Calculated properties

formula & case & method & remark & change in surface work function after adsorption [eV] & maximum harmonic vibrational wavenumber of the adsorbate [1/cm] \\
\hline
Al(C$_2$H$_5$)$_3$ adsorbed on the Al-terminated Al$_3$Ti(110) surface pre-covered by 17.9 Ti nm⁻² & lateral cell area: 1.4 nm² & rev-vdW-DF2 & the program warned about an electronic state; an adsorbed state may be short-lived; it may split as it lands & -0.50 & 3004 \\